First-principles data

1. Tl2O2ClI (space group Pmm2), +3.6% biaxial strain parallel to (001), zero out-of-plane strain: LDA electronic DOS in a window of about ±0.2 eV centered on the Fermi energy 0.158 states/eV per atom